Calculated properties

Task: estimate the r²SCAN+rVV10 result for ordered CrSe₁.₅S₀.₅ [Cm] (remark: doubtful: it relaxed to a cell whose proportions differ from the given one's by over 8%).
Answer: bulk modulus 41 GPa

Task: estimate the HISS result for Pb2Cd2S3Te [Pm].
Answer: bulk modulus 36 GPa

Q: What does PET-OMat-S (machine-learned potential) give for SrPbTi₂O₆ [Pmm2] (remark: doubtful: it relaxed to a cell whose proportions differ from the given one's by over 8%)?
A: The bulk modulus is 61 GPa.

Task: estimate the PBEsol result for In₂S (indium(I) sulfide) [P3̄m1].
Answer: bulk modulus 37 GPa